Computed values

InGaTe2S (space group Cm) was studied in r²SCAN+D3(BJ), where its orientationally averaged effective hole mass (harmonic average) equals 0.395 m0, its highest Γ-point phonon frequency of the simulation cell equals 319.8 cm^-1 and its enthalpy of mixing ΔH_mix from the Cmc21 end members InGaTe3 and InGaS3 equals 61.23 meV atom⁻¹.
Within v2-sregTM, WTlOBr4 (space group C2/m) (-0.8% biaxial strain in the (100) plane) is found to have a calculated bandgap of 0.00 eV.
Sn2GeSi5 (space group P3m1) (+1.6% biaxial strain in the (0001) plane) was studied in HSE, where its strain energy Es equals 6.654 meV atom⁻¹ and its average in-plane normal stress (+ tensile, − compressive) equals 2.700 GPa.
Within SevenNet-l3i5+D3(BJ) (machine-learned potential), InBN2 (space group P-4m2) is found to have a shear modulus (VRH average) of 98.63 GPa, a Hill-averaged Young's modulus of 255.0 GPa, a C11 of 417.6 GPa, a C12 of 34.42 GPa, a C13 of 147.0 GPa and a C33 of 359.2 GPa.
Within SevenNet-l3i5+D3(BJ) (machine-learned potential), YCd2SbO6 (space group R3) is found to have an E_f of -1.93 eV per atom.
PtRhB2 (space group F222) was studied in HISS+SOC, where its calculated bandgap equals 0.00 eV.
Sc6Ru2Li3Ag (space group I4mm) was studied in PET-OMat-S (machine-learned potential), where its cell volume per atom equals 19.8 Å3/atom.
Within vdW-DF-C09, D019 MoCo3 is found to have a net spin moment of 0.10 μB per atom.
Fr2Ag5AuS4 (space group C2/m) was studied in BEEF-vdW (remark: doubtful: the cell and its end members may not have kept one structure), where its enthalpy of mixing ΔH_mix from the P-3m1 end members FrAg3S2 and FrAu3S2 equals -3.993 meV atom⁻¹.
Within PET-MAD-S 1.6 (machine-learned potential), Al8Si (space group I4/mmm) is found to have a cell volume per atom of 15.7 Å3/atom.
AlInTeS5 (space group P1) was studied in PET-MAD-S 1.6 (machine-learned potential) (remark: doubtful: this method may have relaxed the cell to another structure than the given one), where its shear modulus (VRH average) equals 9.80 GPa and its Hill-averaged Young's modulus equals 23.79 GPa.
CdHgZnSe3 (space group Pmm2) was studied in Stillinger-Weber (force field) (remark: without LO-TO splitting), where its highest-frequency Γ mode without LO–TO splitting equals 310 cm^-1.